Formula	Symmetry	System	Method	Work function [eV]
(1 0 0)-oriented Cu<sub>2</sub>Ge<sub>2</sub>U surface	#139	7.9 Å thin film	DFT (PBEsol)	4.1
(1 1 0)-oriented NbRu<sub>5</sub>Ta<sub>2</sub>Ti<sub>2</sub> surface	#123	8.6 Å thin film	DFT (PBEsol)	4.7
(1 1 0)-oriented CrMoNbTa surface	#216	6.6 Å thin film	DFT (PBEsol)	4.7
(0 1 0)-oriented BRh<sub>2</sub> surface	#62	5.7 Å thin film	vdW-DF-cx	5.1
Pt5Al	P-62m	(10-10) surface, 16.6 Å film	rev-vdW-DF2	5.5
(1 0 0)-oriented AlInSr<sub>6</sub> surface	#139	11.4 Å thin film	DFT (PBEsol)	2.7
Ca3YHf2As6	C2/m	(010) surface, 11.9 Å film	hybrid DFT (HSE06)	4.7
(11-20)-oriented BaPtZn surface	#187	17.5 Å thin film	DFT (PBEsol)	2.9
ScRu2Ga2	P4/mbm	(100) surface, 14.1 Å film	DFT (PBEsol)	4.5
CaMgAu4In2	R-3m	(11-20) surface, 11.9 Å film	SG4	4.0
(1 0 0)-oriented GePtSi<sub>2</sub>Zr<sub>2</sub> surface	#31	6.0 Å thin film	DFT (r2SCAN)	4.2
GeSe<sub>3</sub>Sn	#162	isolated sheet, 1-layer slab	rev-vdW-DF2	5.4
(1 1 0)-oriented CuHf<sub>3</sub> surface	#123	4.4 Å thin film	rev-vdW-DF2	4.1
(0 1 0)-oriented AgFeY<sub>3</sub> surface	#11	7.6 Å thin film	hybrid DFT (HSE06)	2.7
Ta3Pd	Cmmm	(100) surface, 3.4 Å film	DFT (PBEsol)	4.4
MgY3N	-	(10-10) film, about 8 Å thick ({211} on the underlying cubic axes), with Sc for the outermost Y	SOGGA	3.1